DFT (r2SCAN) predicts that an O atom (bonded to 1 In and 3 Zn; 3.52 Å from the defect) at an O vacancy holding one H (charge -1; as H on metal; the missing O was bonded to 1 In, 1 Ga and 1 Zn; nearest metals In at 1.6 Å, Ga at 1.7 Å, Zn at 2.5 Å, Zn at 2.7 Å and Ga at 3.7 Å) in amorphous-phase InGaZnO4 (remark: such values missed their lab check; a learned potential made the glass; metals trap two of the electrons, and in HSE06 such forms are almost never as stable as charge +1) has a ¹⁷O NMR quadrupolar coupling parameter C_Q of 1.43 MHz and an asymmetry parameter of the nuclear quadrupole interaction of 0.62.